r²SCAN+rVV10 run on non-polar orthorhombic (Pbcn) HfO2 with N on 1.56% of the anion sites and F on 1.56% of the anion sites, stress-free, Hf32O62NF cell finished: effective coordination number of F = 3.0, average length of bonds to F = 2.248 Å